Simulation summary

Compound, Space group, Case, Theory, Calculated band gap [eV]
Mo₂Nb₂CN₃, I4/mmm, at a pressure of 10 GPa, PBEsol, 0.00